First-principles data

compound	symmetry	method	remark	bulk modulus [GPa]
rhombohedral ordered Sc0.25In0.5Al0.25N	R-3m, No. 166	PET-OMAD-S (machine-learned potential)	-	200
Sr2Ca2Mg2P2BiSb	Cm	HSE06	-	41
monoclinic Ag2Se3Si	P21/c, No. 14	r2SCAN	-	36
Ga2Al2B3P7	Imm2	r2SCAN	-	113
tetragonal TiZnZr4	P4/mmm, No. 123	MACE-MPA-0 (machine-learned potential)	doubtful: it relaxed to a cell whose proportions differ from the given one's by over 8%	95
hexagonal As2NiTi6	P-62m, No. 189	PET-OMat-S (machine-learned potential)	-	134
hexagonal InSe2V	P-6m2, No. 187	PBEsol	-	57
monoclinic Au2CaS3SnTe	Cm, No. 8	PBEsol	-	44
orthorhombic Ag2CuS4Sn	Fmm2, No. 42	PET-OMat-S (machine-learned potential)	-	59
InAl2Sb3	I-4m2	PET-OMAD-S (machine-learned potential)	-	47
monoclinic AuBaO2	C2/m, No. 12	PBEsol	-	83
cubic Ir3Ni	Pm-3m, No. 221	HSE06	doubtful	313
Ca2La4Pd3Pt3	I4/mmm	PBEsol	-	75
trigonal GaInN3Sc	P3m1, No. 156	PBEsol	-	203
orthorhombic Hg3SeTe5Zn3	Pmm2, No. 25	PBEsol	-	47
rhombohedral BiCsTe2	R-3m, No. 166	LDA	-	32